First-principles data

Task: estimate the N12 result for a neutral Ba monovacancy (12-fold site) in Sn$_3$Al$_2$Ba$_3$ (P2$_1$/m) (32-site supercell).
Answer: total spin moment m$_s$ of the cell 0.029 Bohr magnetons and highest spin moment of any atom 0.001 Bohr magnetons

Q: What does DFT-PBEsol give for substitutional Ag on the Zn site in LiNbO3-type zinc metatitanate (R3c) (dopant: Ag, 7.14%)?
A: The total spin moment m$_s$ of the cell is 1 Bohr magnetons and the highest spin moment of any atom is 0.392 Bohr magnetons.